Simulation summary

V_O near the SiO₂/Si(111) interface, 3.8 Å into the amorphous SiO2 from interface 2, at a site bonded to 2 Si; HISS (remark: one site in one model; shallow levels aren't counted); thermodynamically stable charge state across the entire band gap of Si 0.00 e
Si₄O₅N₂ layer on Si(001), Si dangling bond (backed by three Si, a model of the Pb1 centre) with P in place of the Si near the interface, 1.1 Å into the Si from interface 2; HISS (remark: one site in one model; shallow levels aren't counted); thermodynamically stable charge state across the entire band gap of Si 0.00 e
O vacancy with added 2 H near the interface of Al2O3 on Si(001), 0.2 Å into the amorphous Al2O3 from interface 1, the upper (001) face of Si against Al2O3; DFT (r2SCAN) (remark: one site in one model; shallow levels aren't counted); thermodynamically stable charge state across the entire band gap of Si 0.00 e
H-decorated N dangling bond at an Si–N–Si site close to the Si₃N₄-on-Si(001) interface, 1.4 Å into the amorphous Si3N4 from interface 2; hybrid DFT (HSE06) (remark: one site in one model; shallow levels aren't counted; a lower structure may be missing); thermodynamically stable charge state across the entire band gap of Si 0.00 e